Simulation summary

When CdZnTe2 [P3m1] (+0.75% uniaxial strain along [11-20]) is calculated with bond-order (force field) (remark: without LO-TO splitting), the highest zone-center phonon is 225 cm-1.
We ran SevenNet-l3i5 (machine-learned potential) on NiB [Pm-3m] (remark: without LO-TO splitting) and found that its highest zone-center phonon is 67 cm-1.
When a freestanding sheet of C (uniaxial ε = +1.5% along the shortest lattice translation) is calculated with PET-MAD-S 1.6 (machine-learned potential) (remark: without LO-TO splitting), the highest zone-center phonon is 1362 cm-1.
When AuNaClBr [No. 160] (cell parameters taken from NaAgClBr) is calculated with MACE-MPA-0 (machine-learned potential) (remark: without LO-TO splitting), the highest zone-center phonon is 159 cm-1.